[HSE06 on r²SCAN geometries] InGaZnO₄ in a low-density amorphous state at 5.24 g/cm³, 96 O atoms, sample 8, generated by quenching, no defect introduced (remark: such values missed their lab check; a learned potential made the glass): mean absolute ¹⁷O NQCC (C_Q) over all O nuclei = 4.27 MHz, average absolute nuclear quadrupole coupling constant (C_Q) of ¹⁷O for the 68 sites with 3-fold metal coordination = 5.06 MHz, average absolute nuclear quadrupole coupling constant (C_Q) of ¹⁷O for the 28 sites with 4-fold metal coordination = 2.36 MHz